{"formula": "orthorhombic Pt₂Ge₃(100)/hexagonal cadmium sulfide (10-10) contact", "xc": "r2SCAN+rVV10 with HSE06 band edges", "remark": "this method failed a lab check: a barrier's change between two metals on one substrate", "n-type Schottky barrier [eV]": 0.216, "p-type Schottky barrier [eV]": 1.98}
{"formula": "Pb5Te4Se", "sg": "I4/mmm", "xc": "r2SCAN+rVV10", "formation energy [eV/atom]": -0.51}
{"formula": "rhombohedral barium titanate (11-20)/tetragonal zinc germanium arsenide (101) interface, lattice match 2", "xc": "r2SCAN+rVV10 with HSE06 band edges", "VBO (BaTiO₃ − ZnGeAs₂) [eV]": -3.20, "CBO (BaTiO₃ − ZnGeAs₂) [eV]": -0.555}
{"formula": "alumina/yttrium interface", "xc": "DFT (r2SCAN)", "remark": "a learned potential made the glass; this method failed a lab check: effective work function on HfO₂", "gate electrode EWF [eV]": 3.47}
{"formula": "cubic ruthenium aluminide (110)/cubic YAG(110) contact", "xc": "r2SCAN+rVV10 with HSE06 band edges", "remark": "this method failed a lab check: a barrier's change between two metals on one substrate", "n-type Schottky barrier [eV]": 2.24, "p-type Schottky barrier [eV]": 4.00}
{"formula": "P6/mmm NdGa2(0001) on Fm-3m Cu(111)", "xc": "r2SCAN+rVV10", "interfacial work of separation [J/m2]": 2.77, "closest atomic contact across the interface [Å]": 2.55, "work function difference (NdGa₂ minus Cu) [eV]": -0.870}
{"formula": "hexagonal gallium nitride (10-10)/rhombohedral lanthanum aluminate (0001) interface, lattice match 2", "xc": "r2SCAN+rVV10 with HSE06 band edges", "VBO (GaN − LaAlO₃) [eV]": 1.66, "CBO (GaN − LaAlO₃) [eV]": -0.382}
{"formula": "yttrium/germanium(100) stack", "xc": "r2SCAN with HSE06 band edges", "n-type Schottky barrier [eV]": 0.199, "p-type Schottky barrier [eV]": 0.453}